Calculated properties

the BaTeI(0 1 0) surface (Immm, No. 71) (16.2 Å thick) was studied in HSE12, where its E_vac − E_VBM equals 5.39 eV.

Within HSE06 hybrid DFT, Ag on the W site (AgW) in β-tungsten diphosphide (12.5% Ag doping) is found to have an average DOS within approximately ±0.4 eV of the Fermi level of 0.167 states/eV per atom.

magnesium beryllium tin arsenide (MgBeSn₂As₄) (I4̄, No. 82) was studied in HISS, where its calculated minimum direct energy gap equals 1.553 eV.

Within DFT-LDA, the intermetallic BaIn₃Bi(1 0 0) surface (I4mm, No. 107) (4.9 Å thick) (remark: doubtful: the cells may differ in a second way, such as a distortion that only some of them made, so their differences needn't come from the stated change) is found to have an average DOS within approximately ±0.2 eV of the Fermi level of 0.427 states/eV per atom.

Mn₂CoPtNi₂Al₂ (P4̄m2, No. 115) was studied in PBEsol+DMFT, where its largest long-lived d-shell local moment in the paramagnetic state equals 3.383 μ_B and its largest instantaneous d-shell moment m_inst equals 3.567 μ_B.

intermetallic MnNi₃Ga₂ (P3̄m1, No. 164) was studied in DFT (PBEsol), where its single-crystal elastic constant C13 equals 97.43 GPa, its single-crystal elastic constant C33 equals 332.1 GPa, its single-crystal elastic constant C44 equals 47.47 GPa, its largest local magnetic moment (spin contribution) equals 3.271 μ_B, its Voigt-Reuss-Hill Poisson ratio ν_VRH equals 0.368 and its speed of sound (longitudinal, polycrystalline) equals 5.301 km/s.

Ti on the In site (TiIn) in TiAl3-type Pd₃In (sublattice concentration 1/8) was studied in WC, where its average DOS within approximately ±0.4 eV of the Fermi level equals 0.553 states/eV per atom.

intermetallic Mg₉Zr₃Zn₂Cu₂₂ (Cm, No. 8) (two dopants in close proximity) was studied in SG4, where its average DOS within approximately ±0.4 eV of the Fermi level equals 0.412 states/eV per atom.

silver cadmium tin telluride (Ag₂CdSnTe₄) (Fmm2, No. 42) was studied in r2SCAN meta-GGA (remark: doubtful: the gap is so narrow that the bands may be crossed or inverted), where its calculated E_g equals 0.13 eV.

Within r2SCAN meta-GGA, the intermetallic Sr₂AuAl(112̄0) surface (R3m, No. 160) (9.0 Å thick) is found to have an E_vac − E_F of 2.94 eV.

A neutral C vacancy (VC) in RbCrC₂O₆ (R3̄, No. 148) (40-atom simulation cell) was studied in r²SCAN+rVV10, where its total magnetization of the cell equals 8 μ_B and its largest local magnetic moment (spin contribution) equals 2.581 μ_B.

Within WC, yttrium nickel phosphide (Y₂NiP) (Amm2, No. 38) is found to have an average DOS within approximately ±0.2 eV of the Fermi level of 0.830 states/eV per atom and a mean carrier speed at the Fermi energy of 2.320 10⁵ m/s.

thallium manganese bromide (Tl₂MnBr₆) (Fm3̄m, No. 225) was studied in DFT-LDA (remark: doubtful), where its harmonic average of the effective mass of holes over crystal directions equals 0.907 m_0.

Within r²SCAN+rVV10, Mn on the Ru site (MnRu) in ruthenia (RuO₂) (P4₂/mnm, No. 136) (sublattice concentration 1/8) is found to have a spin polarisation of the electronic states near the Fermi level of 9.73 % and a largest local magnetic moment (spin contribution) of 2.655 μ_B.

Within mBEEF, Ni on the Al site (NiAl) in 211 MAX phase Nb₂AlC (sublattice concentration 1/8) is found to have an average DOS within approximately ±0.4 eV of the Fermi level of 0.433 states/eV per atom.

Within r2SCAN meta-GGA, intermetallic Hf₆MnSn₂ (P6̄2m, No. 189) is found to have an average DOS within approximately ±0.4 eV of the Fermi level of 0.808 states/eV per atom.

Within DFT (PBEsol), Sb substituting for Sn in Ba2Sr3Ga5Sn (P-6m2) (1 in 4) (remark: doubtful) is found to have an average DOS within approximately ±0.4 eV of the Fermi level of 0.347 states/eV per atom.

Se on the Br site (SeBr) in actinium oxybromide (AcOBr) (P4/nmm, No. 129) (25% Se doping) was studied in SCAN, where its total magnetization of the cell equals 1 μ_B and its largest local magnetic moment (spin contribution) equals 0.470 μ_B.

Ge₈Sn₄SeSTe₁₀ (Cm, No. 8) was studied in HISS (remark: doubtful: the cells may differ in a second way, such as a distortion that only some of them made, so their differences needn't come from the stated change), where its harmonic average of the effective mass of holes over crystal directions equals 0.331 m_0.

Within r²SCAN+D3(BJ), SbAsSe₄ (Cm, No. 8) is found to have an average electron effective mass of 0.30 m_0.

Within r2SCAN meta-GGA, the (100) surface of Ti5MoCu2 (I4/mmm) (6.7 Å film) is found to have a calculated E_g of 0.00 eV.

Within DFT-LDA, the (112̄0) surface of hafnium tantalum niobium carbide (HfTa₂NbC₄) (R3m, No. 160) (4.8 Å thick) is found to have an E_vac − E_F of 4.04 eV.

Within DFT (PBEsol), iron cobalt silicide (FeCoSi) (P6̄2m, No. 189) is found to have a transverse acoustic velocity v_T in polycrystalline form of 3.456 km/s and a Θ_D (elastic) of 516.4 K.

intermetallic Ti₂CrRh (P4/mmm, No. 123) was studied in r²SCAN+rVV10, where its mean atomic volume equals 14.0 Å^3/atom.